Q: What does LAK on r2SCAN geometries give for an O atom (bonded to 1 In, 1 Ga and 1 Zn; 3.20 Å from the defect) at interstitial H (charge -1; as H on metal; nearest metals Zn at 1.7 Å, In at 1.9 Å, Zn at 2.9 Å, In at 2.9 Å and In at 3.4 Å) in underdense amorphous InGaZnO₄ of density 5.53 g/cm³ (remark: such values missed their lab check; a learned potential made the glass; usually not the lowest form at this charge)?
A: The ¹⁷O quadrupolar coupling constant C_Q is 4.81 MHz.